Q: What does r2SCAN on r2SCAN+rVV10 geometries give for an O atom (in OH; bonded to H, and to Si of the surface; accepting an H bond from O, donating an H bond to O) of reacted H2O (split into OH (on Si) and H (on O)) on dehydrated a-SiO₂ surface carrying free OH groups (1.4 per nm²) alongside strained, exposed Si atoms (coverage 0.69 per nm²) (remark: one small patch, and a learned potential made the glass; the surface is metastable, as it has a lower form; other products may be lower)?
A: The atoms-in-molecules (AIM) charge on O in the ground state is -1.45 e, the Bader charge on O in the core-hole state, including the charge of the hole is -0.99 e and the increase in the adsorbate's Bader electron population with the core hole (an overestimate of the charge transfer) is 0.21.

Task: estimate the r2SCAN on r2SCAN+rVV10 geometries result for an O atom (in C2H6AlO3; bonded to 2 O) of the adsorbed product of the step O-AlMe2* + O3 → O-AlMe(CH2-OOOH)* (earlier: AlMe3 monomer binds at O-H and loses Me as CH4) on hydroxylated α-Al₂O₃(0001) (15.3 bridging OH/nm²) (coverage 0.73 per nm²) (remark: the product may have lower forms).
Answer: atoms-in-molecules (AIM) charge on O in the ground state -0.07 e

Q: What does r2SCAN give for an O atom (bonded to 3 Al at 1.78 to 1.91 Å; 3.7 Å into the amorphous Al2O3 from the electrode's outer plane) in a stack of W(110)/a-Al₂O₃/W(110) (+6.2 O/nm²) (remark: one small model of the interface; the stack has a lower, rebuilt form)?
A: The oxygen net charge from Bader partitioning of the ground-state density is -1.72 e and the screening charge (electrons gained) on the core-hole atom in bands within roughly 1 eV of EF is 0.00.

Task: estimate the r2SCAN result for a Sn-on-Hf substitution (Sn_Hf) in monoclinic hafnia (charge 0, atom: O with 3 Hf at 2.11 to 2.20 Å and 1 Sn at 2.39 Å, 2.4 Å from the defect).
Answer: QTAIM atomic charge of O in the ground state -1.34 e and defect-induced change in the Bader charge on oxygen 0.01 e

Task: estimate the r2SCAN result for the O-O pair (Oᵢ–Oᵢ) in monoclinic zirconium dioxide (charge +2).
Answer: O Bader charge (one atom, 0.5 Å from the defect center) -0.70 e, partial charge q from Bader analysis of one O atom 1.9 Å away from the defect center, the lower in signed value of 2 types there -0.70 e, Bader charge of one O atom 1.9 Å from the defect center (higher value of the 2 types at that distance) -0.17 e, average net Bader charge of 2 zirconium atoms at a distance of 2.2 Å from the defect centre 2.65 e, O Bader charge (one atom, 2.6 Å from the defect center) -1.35 e and O Bader charge (one atom, 2.7 Å from the defect center) -0.69 e

Task: estimate the r2SCAN on r2SCAN+rVV10 geometries result for a surface O atom (bonded to H and Ga, and to Zr of the adsorbate; 0.9 Å below the adsorbate-free surface's top heavy atom) beside intact adsorbed Zr(NMe2)4 on amorphous InGaZnO₄ bearing 6.9 OH groups per square nanometer (coverage 0.86 per nm²) (remark: one small patch, and a learned potential made the glass; the surface is metastable, as it has a lower form; at best metastable, as a reacted form is lower).
Answer: atoms-in-molecules (AIM) charge on O in the ground state -1.33 e and Bader charge on O in the core-hole state, including the charge of the hole -0.84 e

Q: What does r2SCAN give for the H-vacancy pair (Hᵢ–Vac_Si) in disilicon dinitride oxide [No. 36] (charge -3)?
A: The O Bader charge (one atom, 1.3 Å from the defect center) is -1.53 e, the N Bader charge (one atom, 1.8 Å from the defect center) is -2.21 e, the N Bader charge (one atom, 2.1 Å from the defect center) is -2.21 e, the N Bader charge (one atom, 2.2 Å from the defect center) is -2.21 e, the Si Bader charge (one atom, 2.7 Å from the defect center) is 3.11 e and the average net Bader charge of 2 silicon atoms at a distance of 2.9 Å from the defect centre is 3.11 e.

Q: What does r2SCAN on r2SCAN+rVV10 geometries give for an O atom (bonded to H and C) of intact adsorbed hexafluoroacetylacetone (enol) on pristine RuAl(110) (coverage 1.00 per nm²)?
A: The atoms-in-molecules (AIM) charge on O in the ground state is -1.22 e, the Bader charge on O in the core-hole state, including the charge of the hole is -0.79 e and the increase in the adsorbate's Bader electron population with the core hole (an overestimate of the charge transfer) is 0.59.